Calculations on HfWSeTe3 in No. 6 with EV93 yield a near-Fermi-level density of states (DOS, window half-width ≈ 0.2 eV) of 0.555 states/eV per atom.